Computed values

Within r2SCAN, the (11-20) surface of FeCoSi in P-3m1 is found to have a work function φ of 4.76 eV.
The (001) surface of Hf3Co in Cmcm (no spin) was studied in PBEsol, where its work function φ equals 3.12 eV.